First-principles data

According to HSE06+SOC, holes in tetragonal MgNaSb (P4/nmm, No. 129) has a Seebeck coefficient α for a doping density of 1e+18/cm³ at 900 K of 685 uV/K, a Seebeck coefficient α for a doping density of 1e+19/cm³ at 900 K of 489 uV/K, a Seebeck coefficient α for a doping density of 1e+20/cm³ at 900 K of 299 uV/K and a Seebeck coefficient α for a doping density of 1e+21/cm³ at 900 K of 132 uV/K.
At the r²SCAN+SOC level, electron carriers in rhombohedral CaRb4Br6 (R-3c, No. 167) shows a Seebeck coefficient α for a doping density of 1e+18/cm³ at 900 K of -512 uV/K, a Seebeck coefficient α for a doping density of 1e+19/cm³ at 900 K of -316 uV/K and a Seebeck coefficient α for a doping density of 1e+20/cm³ at 900 K of -137 uV/K.
At the HSE06+SOC level, holes in monoclinic SnTi2Ca2O8 (C2/m, No. 12) shows a Seebeck coefficient α for a doping density of 1e+18/cm³ at 900 K of 870 uV/K, a Seebeck coefficient α for a doping density of 1e+19/cm³ at 900 K of 672 uV/K, a Seebeck coefficient α for a doping density of 1e+20/cm³ at 900 K of 473 uV/K and a Seebeck coefficient α for a doping density of 1e+21/cm³ at 900 K of 276 uV/K.
At the HSE06+SOC level, electron carriers in rhombohedral Al3LiCs2F12 (R-3m, No. 166) shows a Seebeck coefficient α for a doping density of 1e+18/cm³ at 900 K of -547 uV/K, a Seebeck coefficient α for a doping density of 1e+19/cm³ at 900 K of -350 uV/K and a Seebeck coefficient α for a doping density of 1e+20/cm³ at 900 K of -166 uV/K.